Computed values

crystal & space group & case & functional & E_vac − E_CBM [eV] \\
\hline
ordered Sc0.5Ga0.5N & P3m1, trigonal & (11-20) facet, film 5.0 angstroms in thickness & HSE06 & 2.46 \\